r2SCAN+D3(BJ) run on Mo₂Se₃Te (P3m1, No. 156), P3m1 ordering, 24% unlike pairs finished: lattice parameter along the a axis = 3.358 Å, c-axis lattice parameter = 13.27 Å, crystal density = 7.129 g/cm^3, mean NN distance = 2.562 Å